DFT results

Within PBEsol against the same mixture, TaNbB4 (space group Pmmm) (compare: mixture) is found to have a PBEsol decomposition energy ΔE_decomp (compound minus competing-phase mixture) of 6 meV/atom. BaGe3 (space group P6_3/mmc) (compare: mixture) was studied in PBEsol against the same mixture, where its PBEsol decomposition energy ΔE_decomp (compound minus competing-phase mixture) equals -10 meV/atom. LiSn2 (space group P4/mmm) (compare: mixture) was studied in PBEsol against the same mixture, where its PBEsol decomposition energy ΔE_decomp (compound minus competing-phase mixture) equals 0.0 meV/atom. BaCaPt (space group Pnma) (compare: mixture) was studied in PBEsol against the same mixture, where its PBEsol decomposition energy ΔE_decomp (compound minus competing-phase mixture) equals 13 meV/atom. Within PBEsol against the same mixture, Rb3NaPb4O6 (space group R3) (compare: mixture) is found to have a PBEsol decomposition energy ΔE_decomp (compound minus competing-phase mixture) of 24 meV/atom. Within PBEsol against the same mixture, Na2AlSi (space group P4/nmm) (compare: mixture) is found to have a PBEsol decomposition energy ΔE_decomp (compound minus competing-phase mixture) of 21 meV/atom.